Within PBEsol, a (010) slab of iron gallium germanide FeGaGe (Fddd) (8.5 Å thin film) is found to have a surface energy of 1.47 J/m2.

Within HSE06, a N dopant on an O site (N_O) (site 4 of 4) in lithium indium tungsten oxide LiInW2O8 (C2/c) (sublattice concentration 1/32) is found to have a calculated widest gap in the density of states around EF of 2.586 eV, a calculated energy gap between occupied and unoccupied states of 2.586 eV, a total spin moment per cell of 1 μB and a largest single-site spin moment (m_max) of 0.664 μB.

A neutral Mo vacancy (next to 1 Mo and 7 Nb) in Nb4Mo5 (P-3m1) (36-atom cell, Nb-rich) was studied in SCAN+rVV10 (remark: doubtful: it includes the strain energy of another functional's geometry), where its defect formation enthalpy ΔHf equals 3.12 eV.

Within r2SCAN, Ca4Ir2PdPtN4 (Fmmm) is found to have a volume of 16.8 Å^3/atom.